We ran B3LYP-D4/C-PCM on the fifth transition state in the aqueous cleavage of the Si-O bond of SiF3-OSi(NH2)3 (a cluster model of silicon oxynitride) by H3PO4 (3 further explicit waters, etchant at 1 mol/L, associative path; at this point: Si-O breaks) and found that its length of the Si–O bond to the leaving group is 2.902 Å and its magnitude of the imaginary wavenumber is 46 1/cm.

We ran B3LYP-D4/C-PCM on the intermediate in the aqueous cleavage of the Si-O bond of Si(OH)3-OH by acid hydrolysis with H3O⁺ (4 further explicit waters, etchant at 1 mol/L, associative path; at this point: adduct) and found that its length of the Si–O bond to the leaving group is 1.861 Å.

When the second intermediate in the aqueous cleavage of the Si-O bond of SiF3-OSiH3 (a cluster model of SiO2) by HF2⁻ (2 further explicit waters, etchant at 1 mol/L, associative path; at this point: adduct) is calculated with B3LYP-D4/C-PCM, the length of the Si–O bond to the leaving group is 1.734 Å.